Calculated properties

Within r2SCAN+rVV10 with HSE06 band edges, Pm-3m VRh3(100) on P2/c GdTaO4(001) (remark: this method failed a lab check: a barrier's change between two metals on one substrate; 4f levels left out) is found to have an electron barrier of 1.78 eV and a hole barrier of 3.82 eV. Sn(100) on top of MnF$_{2}$(101) was studied in r2SCAN+rVV10 with HSE06 band edges (remark: this method failed a lab check: a barrier's change between two metals on one substrate), where its electron barrier equals 2.08 eV and its hole barrier equals 2.73 eV. Au5Sn on AlGaAs2(110) was studied in r2SCAN with HSE06 band edges (remark: this method failed its lab check), where its electron barrier equals 1.13 eV and its hole barrier equals 0.61 eV. a Ru/F-terminated diamond(111) Schottky junction was studied in r2SCAN with HSE06 band edges (remark: this method failed its lab check), where its electron barrier equals 1.20 eV and its hole barrier equals 4.10 eV. a ZrSi/Si(111) Schottky junction, with interfacial Te was studied in r2SCAN with HSE06 band edges (remark: this method failed its lab check), where its electron barrier equals 0.04 eV and its hole barrier equals 1.08 eV. a Ru$_{2}$P/GaN(10$\bar{1}$0) Schottky junction was studied in r2SCAN with HSE06 band edges (remark: this method failed its lab check), where its electron barrier equals 1.31 eV and its hole barrier equals 1.85 eV. Within r2SCAN+rVV10 with HSE06 band edges, hexagonal C(0001) on top of InSe(0001) (P$\bar{6}$m2) (remark: this method failed a lab check: a barrier's change between two metals on one substrate) is found to have an electron barrier of 0.00 eV and a hole barrier of 1.10 eV. Within r2SCAN+rVV10 with HSE06 band edges, Mo$_{2}$N(001) on top of Cs$_{2}$P$_{3}$(001) (remark: this method failed a lab check: a barrier's change between two metals on one substrate) is found to have an electron barrier of 1.31 eV and a hole barrier of 0.08 eV. Ta$_{4}$N$_{5}$(100) on top of Zn$_{2}$V$_{2}$O$_{7}$(111) was studied in r2SCAN+rVV10 with HSE06 band edges (remark: this method failed a lab check: a barrier's change between two metals on one substrate), where its electron barrier equals 0.38 eV and its hole barrier equals 3.07 eV. hexagonal NbN(10$\bar{1}$0) on top of RuS$_{2}$(100) was studied in r2SCAN+rVV10 with HSE06 band edges (remark: this method failed a lab check: a barrier's change between two metals on one substrate), where its electron barrier equals 0.52 eV and its hole barrier equals 1.23 eV. Within r2SCAN with hybrid band edges, amorphous Zr0.6Ba0.4O1.6 on 4H-SiC (remark: a learned potential made the glass; this method failed a lab check: barrier for electrons) is found to have an electron barrier of 0.598 eV. Within r2SCAN with hybrid band edges, a MoS$_{2}$ monolayer channel with an a-Si$_{3}$N$_{4}$ dielectric (remark: a learned potential made the glass; this method failed its lab check) is found to have an electron barrier of 1.684 eV and a hole barrier of 0.883 eV. NbSb$_{2}$(001) on top of Cu$_{2}$GeS$_{3}$(010) was studied in r2SCAN+rVV10 with HSE06 band edges (remark: this method failed a lab check: a barrier's change between two metals on one substrate), where its electron barrier equals 0.31 eV and its hole barrier equals 0.92 eV. Within r2SCAN with HSE06 band edges, Cu on AlAs(110) (remark: this method failed a lab check: a barrier's change between two contacts on one III–V crystal; this method failed a lab check: a barrier's change between two nitrides or other such compounds on Si or Ge) is found to have an electron barrier of 0.78 eV and a hole barrier of 1.21 eV. Within r2SCAN+rVV10 with HSE06 band edges, Cd(0001) bonded to fluorite-type CaF$_{2}$(111) is found to have an electron barrier of 3.44 eV. a Be/ZnO(0001) Schottky junction was studied in r2SCAN with HSE06 band edges (remark: this method failed its lab check), where its electron barrier equals -0.47 eV and its hole barrier equals 2.97 eV. Within r2SCAN+rVV10 with HSE06 band edges, NbP(103) on top of CaF$_{2}$(111) (remark: this method failed a lab check: a barrier's change between two metals on one substrate) is found to have an electron barrier of 3.57 eV and a hole barrier of 5.92 eV. Within r2SCAN+rVV10 with HSE06 band edges, NbRh$_{3}$(111) on top of hexagonal MoTe$_{2}$(0001) (remark: this method failed a lab check: a barrier's change between two metals on one substrate) is found to have an electron barrier of 0.43 eV and a hole barrier of 0.78 eV. Within r2SCAN with HSE06 band edges, Cr3Si on Si(001) (remark: this method failed its lab check) is found to have an electron barrier of 0.55 eV and a hole barrier of 0.57 eV. Within r2SCAN+rVV10 with HSE06 band edges, Co$_{2}$MnSi(110) on top of hexagonal Si$_{3}$N$_{4}$(10$\bar{1}$0) (remark: this method failed a lab check: a barrier's change between two metals on one substrate) is found to have an electron barrier of 3.75 eV and a hole barrier of 2.04 eV. Within r2SCAN with HSE06 band edges, Er2Pt on Ge(001) (remark: this method failed its lab check; 4f levels left out) is found to have an electron barrier of 0.26 eV and a hole barrier of 0.39 eV. amorphous AlErO3 on monolayer MoTe2 was studied in r2SCAN with hybrid band edges (remark: a learned potential made the glass; this method failed its lab check; 4f levels left out), where its electron barrier equals 2.323 eV and its hole barrier equals 2.687 eV. a PdCu/4H-SiC(000$\bar{1}$) Schottky junction was studied in r2SCAN with HSE06 band edges (remark: this method failed its lab check), where its electron barrier equals 2.09 eV and its hole barrier equals 1.05 eV. Within r2SCAN with HSE06 band edges, Ti2Pd3 on Ga2AsSb(110) (remark: this method failed its lab check) is found to have an electron barrier of 0.11 eV and a hole barrier of 0.30 eV.